Simulation summary

- gas-phase abstraction Ir(MeCp)(chd) + H → Ir(cyclo[C(CH2)CHCHCHCH])(chd) + H2, chd: 1,3-cyclohexadiene: transition-state theory with Eckart tunneling on r²SCAN-D4//ωB97X-D3(BJ) (remark: not checked against measurements) log10 of the rate constant in cm³ molecule⁻¹ s⁻¹ (100 °C, high-pressure limit) -11.1, log10 of the rate constant in cm³ molecule⁻¹ s⁻¹ (200 °C, high-pressure limit) -11.1, log10 of the rate constant in cm³ molecule⁻¹ s⁻¹ (300 °C, high-pressure limit) -11.0, log10 of the rate constant in cm³ molecule⁻¹ s⁻¹ (400 °C, high-pressure limit) -10.9
- gaseous LuMe3, name: trimethyllutetium: ωB97M-V//ωB97X-D3(BJ) Lu 6s share of the extra electron's orbital in the relaxed anion 35 %, Lu 5d share of the extra electron's orbital in the relaxed anion 15 %, C 2p share of the extra electron's orbital in the relaxed anion 7 %, C 2s share of the extra electron's orbital in the relaxed anion 4 %, share of the extra electron's orbital in the relaxed anion that lies outside the free atoms' occupied shells 39 %, root-mean-square radius of the extra electron's orbital in the relaxed anion 2.8 Å